Simulation summary

[DFT (r2SCAN)] MgHfRh4Zn2 (P4/mmm), P4/mmm order with 33% unlike pairs: near-Fermi-level density of states (DOS, window half-width ≈ 0.4 eV) = 0.331 states/eV per atom, relative energy vs. the P4/mmm ordering with 100% heteroatomic pairs = 3.758 meV per atom
[DFT (LDA)] MgSc2Ge2 (P4/mbm): theoretical energy gap = 0.00 eV
[hybrid DFT (HSE06)] MgHg4S5 (P6_3mc, No. 186): density ρ = 6.455 g/cm³, average nearest-neighbor distance ⟨dNN⟩ = 2.532 angstrom, lattice parameter a = 4.164 angstrom, lattice parameter c = 33.82 angstrom
[rev-vdW-DF2] NiN4H6O4 (C2/m, No. 12) (remark: doubtful): directionally averaged hole effective mass (harmonic mean) = 6.453 m_e
[optB88-vdW] PdIn5 (P4/mmm, No. 123), uniaxial [110] strain of +1.5%, laterally clamped: theoretical energy gap = 0.00 eV
[MACE-MPA-0 (machine-learned potential)] Ni2CuIn2 (P-3m1, No. 164): stiffness matrix element C44 = 45.02 GPa, Poisson's ratio (Hill) = 0.357, longitudinal acoustic velocity (polycrystalline average) = 4.074 km s⁻¹, transverse elastic wave velocity in the polycrystal = 1.924 km s⁻¹, elastic Debye temperature θD = 253.6 K
[DFT-PBEsol] CoNi3Al4 (P4/mmm, No. 123) (remark: without LO-TO splitting): top zone-centre optical mode = 385 1/cm
[PET-MAD-S 1.6+D3(BJ) (machine-learned potential)] Sc2Bi2Sb2Te9 (Cm, No. 8) (remark: without LO-TO splitting): top zone-centre optical mode = 220 1/cm